tetragonal ZnS (P42/mnm); r2SCAN; formation energy: -0.93 eV/atom [observed: ZnS (phase not stated): formation enthalpy = -202.9 kJ/mol (298 K)]
orthorhombic ordered CdS0.75Se0.25 (Pmc21); HSE06; formation energy: -0.75 eV/atom
cubic TiCoNiZn (F-43m); r2SCAN; formation energy: -0.32 eV/atom
α-Nb2C (Pnma); GAM; formation energy: -0.22 eV/atom [observed: Nb2C (phase not stated): formation enthalpy = -185.8 kJ/mol (298 K)]
Cd2InSn (P21/m); r2SCAN; formation energy: 0.08 eV/atom
orthorhombic CsMg3CdP3 (Pmm2); mBEEF; formation energy: -0.67 eV/atom
tetragonal TaTiPt2 (P4/mmm); HSE06 (remark: doubtful: it includes the strain energy of another functional's geometry); formation energy: -0.75 eV/atom
Zr2SC MAX phase; PBEsol; formation energy: -1.49 eV/atom
triclinic Cu2AlBS4 (P1); PBEsol; formation energy: -0.56 eV/atom
hexagonal CaZnSi (P-6m2); RPA@r2SCAN (remark: doubtful: it includes the strain energy of another functional's geometry); formation energy: -0.38 eV/atom
Nb3VAu2 (P-1); LDA (remark: doubtful: it includes the strain energy of another functional's geometry); formation energy: -0.09 eV/atom
orthorhombic HfTi2Ga4 (Immm); SevenNet-0 (machine-learned potential) (remark: doubtful: it relaxed to a cell whose proportions differ from the given one's by over 8%); formation energy: -0.40 eV/atom